Relaxed structures from a DFT study of these cases:
- the reaction Hf(NH2)2* + F* + NH3(g) → Hf(NH2)3* + HF(g) at a top Hf atom (originally bonded to 6 F) on HfF4(100)
- the reaction Hf(NH2)3* + F* → Hf vacancy + HfF(NH2)3(g) at a top Hf atom (originally bonded to 6 F) on HfF4(100)
- the reaction Hf* + 4 F* → Hf vacancy + HfF4(g) at a top Hf atom (originally bonded to 6 F) on HfF4(100)
- the reaction Hf* + 4 F* + 3 NH3(g) → Hf vacancy + HfF(NH2)3(g) + 3 HF(g) at a top Hf atom (originally bonded to 6 F) on HfF4(100)
- the etch reaction HfF4(s) + 3 NH3(g) → HfF(NH2)3(g) + 3 HF(g) of bulk HfF4 (C2/c)
- a top Hf atom (originally bonded to 6 F) carrying 2 NH2 (the surface has 2 F fewer) on HfF4(100)
- a top Hf atom (originally bonded to 6 F) carrying 3 NH2 (the surface has 3 F fewer) on HfF4(100)

They can include metastable forms and reference structures, such as a clean host or a free molecule. Learned potentials proposed many of the starting structures, and made any amorphous part.

A slab (F125H6Hf32N3), relaxed in r2SCAN+rVV10 with the first 54 atoms held:
166
Lattice="12.5099 0 0 -3.1301 12.1119 0 0 0 32.5" pbc="T T F"
F 6.862 3.337 6
F -0.847 4.198 6.009
F -0.958 9.393 6
F 3.844 10.254 6.009
F 12.185 1.041 6.611
F 3.534 3.062 6.595
F 4.365 7.097 6.611
F 8.224 9.118 6.595
F 9.27 5.714 6.898
F 1.45 11.769 6.898
F 7.005 0.626 7.086
F -0.815 6.682 7.086
F 9.272 3.13 7.294
F 1.452 9.186 7.294
Hf 7.364 2.529 7.61
Hf 10.753 4.718 7.566
Hf -0.456 8.585 7.61
Hf 2.933 10.774 7.566
F 1.586 2.205 8.095
F 6.276 8.261 8.095
F 4.196 5.037 8.199
F 8.885 11.093 8.199
F 5.468 2.561 8.308
F 10.158 8.617 8.308
F 11.482 2.902 8.389
F 3.661 8.958 8.389
Hf -0.117 1.059 8.47
Hf 3.429 3.119 8.461
Hf 4.573 7.115 8.47
Hf 8.118 9.175 8.461
F 7.421 4.031 8.985
F -0.319 5.206 9.028
F -0.399 10.087 8.985
F 4.371 11.262 9.028
F 1.973 4.347 9.243
F 6.662 10.404 9.243
F 10.512 0.708 9.254
F 3.602 1.217 9.28
F 8.157 1.512 9.276
F 6.129 6.044 9.302
F 2.691 6.764 9.254
F 8.292 7.274 9.28
F 0.337 7.568 9.277
F -1.691 12.1 9.302
F 9.638 5.04 9.384
F 1.818 11.096 9.384
F 0.243 1.979 10.409
F 4.248 3.604 10.396
Hf 7.881 5.522 10.368
Hf 1.084 5.927 10.354
F 4.932 8.034 10.41
F 8.938 9.661 10.396
Hf 0.06 11.578 10.368
Hf 5.774 11.983 10.354
F 7.153 0.346 11.404
F 8.677 3.891 11.425
F 6.29 4.595 11.422
F 2.78 5.398 11.41
F -0.676 6.35 11.397
F -1.534 10.648 11.403
F 7.466 11.457 11.417
F 4.674 0.402 11.488
F 2.286 0.913 11.521
F 9.42 1.507 11.53
F 0.613 4.204 11.461
F 9.334 6.436 11.531
F 6.971 6.976 11.524
F 1.628 7.568 11.515
F 0.846 9.992 11.488
F 5.288 10.266 11.456
F 0.002 0.387 12.342
Hf 0.914 2.269 12.339
F 2.784 3.072 12.349
Hf 4.38 4.426 12.312
F 4.683 6.449 12.345
Hf 5.601 8.328 12.332
Hf 9.082 10.483 12.306
F 7.467 9.142 12.354
F 11.422 2.574 12.721
F 3.605 8.636 12.707
F 9.848 8.627 12.728
F 5.167 2.572 12.77
F -0.271 8.138 13.013
Hf 5.96 0.7 13.101
Hf 9.423 2.886 13.114
F 10.366 4.756 13.065
Hf 10.664 6.778 13.11
Hf 1.613 8.919 13.139
F 2.508 10.81 13.095
F 7.547 2.087 13.194
F 4.526 11.824 13.847
F 3.978 0.483 13.936
F 8.087 4.319 13.864
F 5.655 4.79 13.937
F -0.205 5.801 13.94
F 5.601 9.649 13.947
F -2.089 10.811 13.911
F 9.778 0.992 14.008
F 1.6 1.221 14.03
F 0.901 3.606 13.951
F 3.143 4.881 13.956
F 1.889 7.054 14.034
F 6.292 7.26 14.041
F 7.89 10.957 13.97
F 8.779 6.634 14.082
F 0.279 10.167 14.116
F -1.633 7.577 15.015
Hf 6.134 11.339 15.041
F 6.03 1.267 15.068
F 10.069 3.227 15.059
Hf 1.426 5.263 15.09
Hf 7.154 5.688 15.078
F 2.431 9.257 15.053
Hf -0.662 11.747 15.101
F 6.835 3.744 15.937
F 8.307 0.809 16.083
F -0.229 4.421 16.126
F 7.025 9.769 16.064
F 4.522 10.551 16.134
F -2.463 12.102 16.122
F 2.254 3.708 16.172
F 0.536 6.78 16.239
F 1.145 11.311 16.191
F 8.814 5.191 16.272
F 5.515 5.804 16.341
F 2.918 6.081 16.265
F -1.072 10.036 16.281
F 10.566 0.054 16.432
F 2.819 1.173 16.4
F 7.475 7.26 16.398
Hf 6.859 1.99 16.938
F 4.849 2.499 16.94
Hf 10.423 4.114 16.992
Hf -0.924 8.074 16.974
Hf 2.668 10.177 16.97
F 11.483 2.31 17.138
F 9.578 8.463 17.059
F 3.779 8.404 17.157
F 0.993 8.97 17.203
F 8.778 2.859 17.326
F 10.845 6.137 17.288
F 6.241 0.084 17.464
Hf 12.005 0.463 17.814
Hf 2.953 2.668 17.917
Hf 4.154 6.499 17.87
Hf 7.6 8.754 17.872
F 8.826 10.604 18.121
F 1.236 1.249 18.364
F 6.302 10.004 18.538
N 4.199 4.433 18.614
F 1.618 3.772 18.749
H 5.14 4.039 18.67
N 6.023 7.306 18.683
F 6.675 2.514 18.756
F -0.891 8.183 18.847
F 10.526 4.09 18.864
F 2.688 10.038 18.855
H 6.599 6.513 18.978
F 3.7 1.634 19.312
N 2.809 6.878 19.297
F 11.053 0.755 19.406
H 2.462 7.815 19.484
F 8.484 8.206 19.459
H 3.893 4.508 19.585
H 5.794 7.775 19.561
H 2.275 6.226 19.858

A slab (F125H6Hf32N3), relaxed in r2SCAN+rVV10 with the first 54 atoms held:
166
Lattice="12.5099 0 0 -3.1301 12.1119 0 0 0 32.5" pbc="T T F"
F 6.862 3.337 6
F -0.847 4.198 6.009
F -0.958 9.393 6
F 3.844 10.254 6.009
F 12.185 1.041 6.611
F 3.534 3.062 6.595
F 4.365 7.097 6.611
F 8.224 9.118 6.595
F 9.27 5.714 6.898
F 1.45 11.769 6.898
F 7.005 0.626 7.086
F -0.815 6.682 7.086
F 9.272 3.13 7.294
F 1.452 9.186 7.294
Hf 7.364 2.529 7.61
Hf 10.753 4.718 7.566
Hf -0.456 8.585 7.61
Hf 2.933 10.774 7.566
F 1.586 2.205 8.095
F 6.276 8.261 8.095
F 4.196 5.037 8.199
F 8.885 11.093 8.199
F 5.468 2.561 8.308
F 10.158 8.617 8.308
F 11.482 2.902 8.389
F 3.661 8.958 8.389
Hf -0.117 1.059 8.47
Hf 3.429 3.119 8.461
Hf 4.573 7.115 8.47
Hf 8.118 9.175 8.461
F 7.421 4.031 8.985
F -0.319 5.206 9.028
F -0.399 10.087 8.985
F 4.371 11.262 9.028
F 1.973 4.347 9.243
F 6.662 10.404 9.243
F 10.512 0.708 9.254
F 3.602 1.217 9.28
F 8.157 1.512 9.276
F 6.129 6.044 9.302
F 2.691 6.764 9.254
F 8.292 7.274 9.28
F 0.337 7.568 9.277
F -1.691 12.1 9.302
F 9.638 5.04 9.384
F 1.818 11.096 9.384
F 0.243 1.979 10.409
F 4.248 3.604 10.396
Hf 7.881 5.522 10.368
Hf 1.084 5.927 10.354
F 4.932 8.034 10.41
F 8.938 9.661 10.396
Hf 0.06 11.578 10.368
Hf 5.774 11.983 10.354
F 7.135 0.349 11.37
F 8.668 3.899 11.438
F 6.287 4.597 11.412
F 2.775 5.398 11.418
F -0.664 6.36 11.41
F -1.529 10.645 11.409
F 7.461 11.452 11.426
F 4.668 0.38 11.504
F 2.286 0.914 11.524
F 9.424 1.503 11.532
F 0.611 4.203 11.454
F 9.343 6.444 11.516
F 6.973 6.975 11.524
F 1.626 7.577 11.507
F 0.868 9.989 11.481
F 5.287 10.263 11.458
F -0.001 0.386 12.341
Hf 0.915 2.274 12.337
Hf 4.382 4.424 12.311
F 4.683 6.448 12.341
Hf 5.603 8.326 12.33
Hf 9.079 10.481 12.308
F 2.784 3.075 12.352
F 7.468 9.138 12.357
F 11.429 2.58 12.707
F 3.606 8.635 12.73
F 9.856 8.627 12.727
F 5.169 2.567 12.751
F 10.36 4.755 13.043
Hf 5.973 0.705 13.098
Hf 9.434 2.883 13.117
Hf 10.658 6.771 13.115
F -0.266 8.124 13.064
Hf 1.608 8.917 13.135
F 7.548 2.099 13.154
F 2.53 10.811 13.161
F 4.608 11.863 13.736
F 3.982 0.529 13.947
F 0.907 3.622 13.942
F 8.109 4.264 13.935
F 5.692 4.768 13.913
F -2.117 10.817 13.916
F 9.811 1.019 14.027
F 1.582 1.225 14.039
F 3.18 4.878 13.975
F -0.226 5.789 13.968
F 8.748 6.608 14.038
F 1.91 7.013 13.988
F 6.28 7.255 14.036
F 5.599 9.634 13.964
F 0.258 10.225 14.02
F 7.872 10.929 13.991
F -1.696 7.548 15.029
Hf 6.116 11.361 15.03
F 6.072 1.265 15.059
F 10.141 3.251 15.052
Hf 1.443 5.273 15.094
Hf 7.154 5.675 15.078
F 2.307 9.186 15.083
Hf -0.658 11.748 15.074
F 4.357 10.687 15.942
F 6.797 3.78 16.028
F 8.329 0.826 16.102
F 2.296 3.693 16.121
H 4.442 8.41 16.142
F -0.18 4.444 16.169
F 0.526 6.839 16.188
F 6.861 9.802 16.187
F -1.055 9.992 16.209
F 1.106 11.3 16.159
F -2.441 12.053 16.156
F 8.829 5.21 16.276
F 5.488 5.871 16.26
F 2.864 6.102 16.343
F 10.594 0.068 16.398
F 2.803 1.173 16.407
F 7.493 7.291 16.35
Hf 6.864 1.981 16.983
F 4.859 2.434 17.028
Hf 10.446 4.119 16.99
Hf -0.935 8.074 16.973
Hf 2.63 10.156 16.995
F 11.52 2.308 17.132
N 4.07 8.463 17.091
F 9.563 8.495 17.056
F 8.802 2.885 17.307
F 10.854 6.142 17.301
F 0.964 8.983 17.303
F 6.216 0.067 17.469
H 4.783 8.974 17.629
Hf 12.002 0.457 17.807
Hf 2.911 2.646 17.895
Hf 4.203 6.478 17.914
Hf 7.621 8.668 17.915
F 8.701 10.598 18.143
F 3.999 4.453 18.229
F 1.26 1.212 18.37
F 1.55 3.762 18.645
H 6.79 6.173 18.694
N 6.204 7.011 18.681
F 6.2 9.745 18.666
F 6.801 2.34 18.827
F -0.964 8.206 18.844
F 10.559 4.079 18.86
F 2.771 10.021 18.877
F 11.048 0.775 19.392
F 3.683 1.838 19.41
N 3.044 6.916 19.466
F 8.55 8.19 19.489
H 6.121 7.264 19.666
H 2.761 7.854 19.731
H 2.58 6.252 20.076

A slab (F125H6Hf32N3), relaxed in r2SCAN+rVV10 with the first 54 atoms held:
166
Lattice="12.5099 0 0 -3.1301 12.1119 0 0 0 32.5" pbc="T T F"
F 6.862 3.337 6
F -0.847 4.198 6.009
F -0.958 9.393 6
F 3.844 10.254 6.009
F 12.185 1.041 6.611
F 3.534 3.062 6.595
F 4.365 7.097 6.611
F 8.224 9.118 6.595
F 9.27 5.714 6.898
F 1.45 11.769 6.898
F 7.005 0.626 7.086
F -0.815 6.682 7.086
F 9.272 3.13 7.294
F 1.452 9.186 7.294
Hf 7.364 2.529 7.61
Hf 10.753 4.718 7.566
Hf -0.456 8.585 7.61
Hf 2.933 10.774 7.566
F 1.586 2.205 8.095
F 6.276 8.261 8.095
F 4.196 5.037 8.199
F 8.885 11.093 8.199
F 5.468 2.561 8.308
F 10.158 8.617 8.308
F 11.482 2.902 8.389
F 3.661 8.958 8.389
Hf -0.117 1.059 8.47
Hf 3.429 3.119 8.461
Hf 4.573 7.115 8.47
Hf 8.118 9.175 8.461
F 7.421 4.031 8.985
F -0.319 5.206 9.028
F -0.399 10.087 8.985
F 4.371 11.262 9.028
F 1.973 4.347 9.243
F 6.662 10.404 9.243
F 10.512 0.708 9.254
F 3.602 1.217 9.28
F 8.157 1.512 9.276
F 6.129 6.044 9.302
F 2.691 6.764 9.254
F 8.292 7.274 9.28
F 0.337 7.568 9.277
F -1.691 12.1 9.302
F 9.638 5.04 9.384
F 1.818 11.096 9.384
F 0.243 1.979 10.409
F 4.248 3.604 10.396
Hf 7.881 5.522 10.368
Hf 1.084 5.927 10.354
F 4.932 8.034 10.41
F 8.938 9.661 10.396
Hf 0.06 11.578 10.368
Hf 5.774 11.983 10.354
F 7.132 0.366 11.361
F 8.68 3.89 11.419
F 6.289 4.594 11.413
F 2.774 5.395 11.42
F -0.666 6.36 11.41
F -1.525 10.646 11.408
F 7.458 11.45 11.426
F 4.669 0.383 11.498
F 2.286 0.918 11.521
F 9.42 1.502 11.535
F 0.611 4.203 11.457
F 9.338 6.436 11.529
F 6.971 6.973 11.526
F 1.626 7.568 11.517
F 0.871 9.987 11.48
F 5.28 10.264 11.454
F -0.002 0.386 12.332
Hf 0.915 2.274 12.338
Hf 4.381 4.424 12.313
F 4.68 6.448 12.338
Hf 5.601 8.327 12.328
Hf 9.081 10.481 12.307
F 2.785 3.076 12.361
F 7.467 9.136 12.355
F 11.43 2.582 12.713
F 3.604 8.631 12.73
F 9.861 8.627 12.72
F 5.173 2.568 12.753
F 10.377 4.755 13.047
Hf 5.972 0.703 13.087
Hf 9.431 2.89 13.11
Hf 10.664 6.773 13.119
F -0.262 8.124 13.059
Hf 1.608 8.919 13.14
F 7.548 2.111 13.183
F 2.535 10.811 13.152
F 4.621 11.867 13.702
F 3.979 0.53 13.933
F 8.107 4.325 13.856
F 5.68 4.776 13.912
F -2.117 10.817 13.913
F 9.826 1.021 14.013
F 1.572 1.225 14.036
F 0.91 3.624 13.951
F 3.174 4.876 13.991
F -0.216 5.796 13.978
F 1.914 7.017 14.022
F 6.275 7.254 14.04
F 5.588 9.635 13.957
F 0.259 10.228 14.019
F 7.873 10.926 13.983
F 8.768 6.639 14.063
F -1.667 7.56 15.033
Hf 6.114 11.368 15.011
F 6.075 1.215 15.059
F 10.082 3.254 15.059
Hf 1.44 5.264 15.11
Hf 7.16 5.676 15.068
F 2.303 9.202 15.08
Hf -0.656 11.754 15.08
F 6.853 3.727 15.915
F 4.348 10.732 15.927
F 8.348 0.857 16.074
H 4.416 8.434 16.094
F 2.266 3.695 16.169
F -0.208 4.431 16.162
F 0.543 6.817 16.228
F 6.852 9.792 16.15
F -1.046 9.991 16.211
F 1.114 11.312 16.155
F -2.449 12.038 16.156
F 8.814 5.207 16.277
F 5.508 5.786 16.288
F 10.588 0.043 16.39
F 2.799 1.178 16.388
F 2.89 6.062 16.395
F 7.474 7.295 16.351
Hf 6.859 1.983 16.943
F 4.857 2.486 16.904
Hf 10.426 4.117 17.002
Hf -0.926 8.074 16.976
N 4.061 8.491 17.049
Hf 2.634 10.167 16.995
F 11.478 2.29 17.124
F 9.563 8.499 17.05
F 10.842 6.144 17.296
F 0.968 8.986 17.303
F 8.782 2.884 17.351
F 6.232 0.096 17.493
H 4.786 8.997 17.571
Hf 11.991 0.45 17.802
Hf 2.969 2.653 17.915
Hf 4.229 6.474 17.907
Hf 7.624 8.69 17.888
F 8.706 10.562 18.131
F 1.209 1.232 18.367
F 6.07 7.207 18.442
N 4.228 4.366 18.636
F 6.23 9.793 18.634
H 5.17 3.979 18.723
F 6.673 2.509 18.757
F 1.638 3.753 18.754
F -0.981 8.219 18.847
F 10.599 4.076 18.866
F 2.782 10.031 18.876
F 3.698 1.537 19.256
F 11.018 0.724 19.383
N 3.004 6.952 19.4
F 8.43 8.003 19.437
H 3.906 4.465 19.6
H 2.775 7.917 19.624
H 2.449 6.35 19.996

A slab (F125H6Hf32N3), relaxed in r2SCAN+rVV10 with the first 54 atoms held:
166
Lattice="12.5099 0 0 -3.1301 12.1119 0 0 0 32.5" pbc="T T F"
F 6.862 3.337 6
F -0.847 4.198 6.009
F -0.958 9.393 6
F 3.844 10.254 6.009
F 12.185 1.041 6.611
F 3.534 3.062 6.595
F 4.365 7.097 6.611
F 8.224 9.118 6.595
F 9.27 5.714 6.898
F 1.45 11.769 6.898
F 7.005 0.626 7.086
F -0.815 6.682 7.086
F 9.272 3.13 7.294
F 1.452 9.186 7.294
Hf 7.364 2.529 7.61
Hf 10.753 4.718 7.566
Hf -0.456 8.585 7.61
Hf 2.933 10.774 7.566
F 1.586 2.205 8.095
F 6.276 8.261 8.095
F 4.196 5.037 8.199
F 8.885 11.093 8.199
F 5.468 2.561 8.308
F 10.158 8.617 8.308
F 11.482 2.902 8.389
F 3.661 8.958 8.389
Hf -0.117 1.059 8.47
Hf 3.429 3.119 8.461
Hf 4.573 7.115 8.47
Hf 8.118 9.175 8.461
F 7.421 4.031 8.985
F -0.319 5.206 9.028
F -0.399 10.087 8.985
F 4.371 11.262 9.028
F 1.973 4.347 9.243
F 6.662 10.404 9.243
F 10.512 0.708 9.254
F 3.602 1.217 9.28
F 8.157 1.512 9.276
F 6.129 6.044 9.302
F 2.691 6.764 9.254
F 8.292 7.274 9.28
F 0.337 7.568 9.277
F -1.691 12.1 9.302
F 9.638 5.04 9.384
F 1.818 11.096 9.384
F 0.243 1.979 10.409
F 4.248 3.604 10.396
Hf 7.881 5.522 10.368
Hf 1.084 5.927 10.354
F 4.932 8.034 10.41
F 8.938 9.661 10.396
Hf 0.06 11.578 10.368
Hf 5.774 11.983 10.354
F 7.148 0.316 11.395
F 8.646 3.896 11.434
F 6.284 4.602 11.423
F 2.777 5.402 11.413
F -0.659 6.351 11.43
F -1.533 10.65 11.408
F 7.475 11.457 11.413
F 4.67 0.386 11.504
F 2.287 0.914 11.521
F 9.43 1.502 11.53
F 0.613 4.201 11.458
F 9.34 6.468 11.505
F 6.973 6.977 11.524
F 1.62 7.586 11.493
F 0.849 9.989 11.481
F 5.298 10.261 11.456
Hf 0.913 2.269 12.336
F 2.778 3.075 12.345
Hf 4.381 4.421 12.31
F 4.688 6.441 12.347
Hf 5.604 8.323 12.334
Hf 9.087 10.489 12.313
F 0.005 0.396 12.352
F 7.474 9.142 12.365
F 11.42 2.576 12.709
F 3.602 8.623 12.715
F 9.849 8.639 12.743
F 5.167 2.564 12.75
F 10.327 4.759 12.992
Hf 5.979 0.698 13.097
F 7.548 2.08 13.107
Hf 9.422 2.888 13.111
Hf 10.63 6.777 13.119
F -0.275 8.117 13.07
Hf 1.604 8.918 13.13
F 2.527 10.804 13.118
F 0.876 3.616 13.944
F 1.852 6.987 13.948
F 5.605 9.648 13.938
F -2.099 10.85 13.932
F 4.542 11.835 13.875
F 4.035 0.531 13.979
F 1.635 1.24 14.04
F 8.073 4.233 13.981
F 5.655 4.76 13.951
F 3.149 4.868 13.953
F -0.308 5.762 14.026
F 6.279 7.251 14.046
F 0.271 10.224 14.044
F 7.878 10.982 13.962
F 9.757 1.033 14.062
F 8.736 6.579 14.053
F 6.122 1.351 15.045
F 10.17 3.312 15.015
F -1.72 7.591 15.026
Hf 1.415 5.273 15.056
Hf 7.104 5.682 15.124
F 2.357 9.167 15.052
Hf 6.148 11.308 15.064
Hf -0.615 11.774 15.113
F 2.308 3.678 16.092
F 6.767 3.804 16.105
F 7.04 9.735 16.05
F 4.524 10.46 16.117
F 0.748 0.018 16.179
F 8.367 0.74 16.158
F -0.129 4.418 16.25
F 2.873 6.116 16.226
F 0.508 6.822 16.192
F -1.062 10.038 16.245
F 1.176 11.254 16.162
F 8.805 5.199 16.282
F 5.409 5.882 16.323
F 10.627 0.004 16.437
F 7.477 7.243 16.406
F 2.889 1.157 16.468
Hf 6.926 1.94 16.942
F 11.362 2.281 17.01
F 4.899 2.392 16.973
Hf 10.431 4.138 16.952
Hf -0.962 8.099 16.965
Hf 2.676 10.098 17.001
F 9.543 8.505 17.1
F 3.664 8.294 17.23
F 8.797 2.877 17.291
F 10.839 6.145 17.257
F 0.954 8.963 17.262
F 6.263 0.043 17.386
Hf 12.057 0.549 17.79
Hf 3.102 2.838 17.873
Hf 7.536 8.746 17.896
Hf 4.014 6.31 17.951
F 1.142 1.778 18.178
H 1.27 4.929 18.171
F 8.832 10.702 18.16
N 2.216 4.738 18.496
F 6.259 10.035 18.503
H 5.626 4.013 18.585
N 5.969 7.269 18.625
N 4.67 4.344 18.652
F 6.788 2.296 18.799
F 10.659 4.059 18.818
F -0.939 8.131 18.84
H 6.555 6.492 18.938
F 2.671 10.122 18.874
F 11.249 0.9 19.449
F 3.41 1.865 19.459
H 2.159 4.872 19.504
H 5.69 7.714 19.502
F 8.419 8.254 19.497
F 3.385 6.986 19.609
H 4.482 4.321 19.656
